According to PBE0-D3(BJ)//ωB97X-D3(BJ), the product complex for the gas-phase protonolysis reaction SiF4 + CH3C(O)OH → SiF3OC(CH3)(O) + HF (S = 0) (remark: not checked against measurements) has an enthalpy at 298 K relative to the separated reactants of 17.7 kJ/mol. At the r2SCAN-D4//ωB97X-D3(BJ) level, the entrance-channel complex of the protolysis ScBr3(g) + CH3C(O)OH(g) → Sc(CH3C(O)O)Br2(g) + HBr(g) (S = 0) (remark: not checked against measurements) shows an enthalpy at 298 K relative to the separated reactants of -168.0 kJ/mol. According to PBE0-D3(BJ)//ωB97X-D3(BJ), the exit-channel complex of the gas-phase SnCl2 + Si2Cl6 → Sn(SiCl3)Cl + SiCl4 silylation (S = 0) (remark: not checked against measurements) has an enthalpy at 298 K relative to the separated reactants of 7.1 kJ/mol. According to r2SCAN-D4//ωB97X-D3(BJ), the reactant complex for gas-phase oxidative addition of SiH2Cl2 to NiCl2 to give Ni(SiH2Cl)Cl3 (S = 1) (remark: not checked against measurements) has an enthalpy at 298 K relative to the separated reactants of -38.3 kJ/mol. According to ωB97M-V//ωB97X-D3(BJ), the reactant complex (RC) of the protolysis RuO(OH)2F2(g) + H2O(g) → RuO(OH)3F(g) + HF(g) (S = 0) (remark: not checked against measurements) has an enthalpy at 298 K relative to the separated reactants of -30.7 kJ/mol. At the r2SCAN-D4//ωB97X-D3(BJ) level, the prereaction complex for the ligand exchange WH2Cl4(g) + BH3(g) → WH3Cl3(g) + BH2Cl(g) (S = 0) (remark: not checked against measurements) shows an enthalpy at 298 K relative to the separated reactants of -100.3 kJ/mol. At the PW6B95-D3(BJ)//ωB97X-D3(BJ) level, the product complex for the gas-phase protonolysis reaction RuClF4 + HCl → RuCl2F3 + HF (spin quartet) (remark: not checked against measurements) shows an enthalpy at 298 K relative to the separated reactants of -83.4 kJ/mol. At the ωB97M-V//ωB97X-D3(BJ) level, the entrance-channel complex of the protolysis HfCl4(g) + HN(CH3)2(g) → Hf(N(CH3)2)Cl3(g) + HCl(g) (S = 0) (remark: not checked against measurements) shows an enthalpy at 298 K relative to the separated reactants of -112.5 kJ/mol. According to PBE0-D3(BJ)//ωB97X-D3(BJ), the reactant complex of the gas-phase ligand exchange Cu(P(CH3)3)Cp + AlCl3 → Cu(P(CH3)3)Cl + AlCpCl2 (S = 0) (remark: not checked against measurements) has an enthalpy at 298 K relative to the separated reactants of -113.7 kJ/mol. At the r2SCAN-D4//ωB97X-D3(BJ) level, the reactant complex of the gas-phase abstraction Nb((CH3)3CN)(N(CH3)2)3 + CH3 → Nb((CH3)3CN)(CH3NCH2)(N(CH3)2)2 + CH4 (spin doublet) (remark: not checked against measurements) shows an enthalpy at 298 K relative to the separated reactants of -7.5 kJ/mol. According to PW6B95-D3(BJ)//ωB97X-D3(BJ), the product adduct of the vapor-phase abstraction step Zn(CH3)2 + O → Zn(CH2)(CH3) + OH (S = 1) (remark: not checked against measurements; a structure keeps a stray imaginary mode) has an enthalpy at 298 K relative to the separated reactants of -133.7 kJ/mol. According to PW6B95-D3(BJ)//ωB97X-D3(BJ), the prereaction complex for the ligand exchange WO2Cl2(g) + AlH(CH3)2(g) → WH(O)2Cl(g) + Al(CH3)2Cl(g) (S = 0) (remark: not checked against measurements) has an enthalpy at 298 K relative to the separated reactants of -150.0 kJ/mol. According to PW6B95-D3(BJ)//ωB97X-D3(BJ), the entrance-channel complex of the protolysis ZrCl4(g) + (CH3)2NNH2(g) → Zr(CH3N(CH3)NH)Cl3(g) + HCl(g) (S = 0) (remark: not checked against measurements) has an enthalpy at 298 K relative to the separated reactants of -104.2 kJ/mol. At the PW6B95-D3(BJ)//ωB97X-D3(BJ) level, an intermediate of the gas-phase ligand exchange MnCp2 + Al(CH3)3 → Mn(CH3)Cp + Al(CH3)2Cp (sextet, with both the old and the new bonds) (remark: not checked against measurements; a ground state's spin is unsure) shows an enthalpy at 298 K relative to the separated reactants of -46.1 kJ/mol. At the PW6B95-D3(BJ)//ωB97X-D3(BJ) level, the reactant complex (RC) of the protolysis VCl4(g) + N2H4(g) → V(NH2NH)Cl3(g) + HCl(g) (spin doublet) (remark: not checked against measurements) shows an enthalpy at 298 K relative to the separated reactants of -81.1 kJ/mol. At the ωB97M-V//ωB97X-D3(BJ) level, the post-reaction complex for the gas-phase ligand metathesis In(CH3)Cl2 + Al(CH3)3 → In(CH3)2Cl + Al(CH3)2Cl (S = 0) (remark: not checked against measurements) shows an enthalpy at 298 K relative to the separated reactants of -177.6 kJ/mol. At the PW6B95-D3(BJ)//ωB97X-D3(BJ) level, the product complex of the gas-phase silylation Ta((CH3)3CN)(N(CH3)2)3 + SiH2Cl2 → Ta((CH3)3CN)(N(CH3)2)2(SiHCl2) + HN(CH3)2 (S = 0) (remark: not checked against measurements) shows an enthalpy at 298 K relative to the separated reactants of -31.6 kJ/mol. At the PBE0-D3(BJ)//ωB97X-D3(BJ) level, the reactant complex of the gas-phase protolysis Pt(CH3)F(CO)2 + HF → PtF2(CO)2 + CH4 (singlet) (remark: not checked against measurements) shows an enthalpy at 298 K relative to the separated reactants of -47.9 kJ/mol. According to PBE0-D3(BJ)//ωB97X-D3(BJ), the pre-reactive complex in the gas-phase insertion reaction of Ta(CH3)3Cl2 with SiCl2 to give Ta(SiCl2CH3)(CH3)2Cl2 (S = 0) (remark: not checked against measurements) has an enthalpy at 298 K relative to the separated reactants of -19.2 kJ/mol. According to ωB97M-V//ωB97X-D3(BJ), the reactant complex of the gas-phase insertion SiH2I2 + GeH2 → GeH3SiHI2 (singlet) (remark: not checked against measurements) has an enthalpy at 298 K relative to the separated reactants of -44.0 kJ/mol. According to PBE0-D3(BJ)//ωB97X-D3(BJ), the prereaction complex for the ligand exchange GaH(CH3)2(g) + AlH3(g) → GaH2(CH3)(g) + AlH2(CH3)(g) (S = 0) (remark: not checked against measurements) has an enthalpy at 298 K relative to the separated reactants of -134.1 kJ/mol. At the PBE0-D3(BJ)//ωB97X-D3(BJ) level, the reactant complex of the gas-phase reaction Ru(C2H5)Cp(CO) + Si(NH2)(OSiH3)3 → RuH(NHSi(OSiH3)3)(C2H5)Cp(CO) (singlet; second reactant: a molecular model of an amino group on oxide; surface modeled: silicon oxynitride) (remark: not checked against measurements) shows an enthalpy at 298 K relative to the separated reactants of -52.1 kJ/mol. According to ωB97M-V//ωB97X-D3(BJ), an intermediate of the gas-phase ligand exchange PtH(CH3)2Cp + AlH3 → PtH2(CH3)Cp + AlH2(CH3) (singlet, with both the old and the new bonds) (remark: not checked against measurements) has an enthalpy at 298 K relative to the separated reactants of -20.3 kJ/mol. According to ωB97M-V//ωB97X-D3(BJ), the exit-channel complex of the gas-phase RuF5 + Si2Cl6 → Ru(SiCl3)F4 + SiCl3F silylation (spin quartet) (remark: not checked against measurements) has an enthalpy at 298 K relative to the separated reactants of -325.4 kJ/mol.